optB88-vdW//rev-vdW-DF2 run on the reaction SiH2N(C(CH3)(NCH3))(CH3)* → Me-amd* + SiH2* on Ni/Si-terminated NiSi(111), Me-amd: N,N'-dimethylacetamidinate (remark: not checked against measurements) finished: reaction energy with each species adsorbed separately = -0.11 eV
scalar-relativistic MP2 run on sulfur–mercury neutral-atom pair in isolation, lowest electronic state found, head-on collision, by centre-of-mass energy (remark: not checked against measurements; less sure, as one determinant describes the pair poorly) finished: distance of closest approach at 1000 eV = 0.605 Å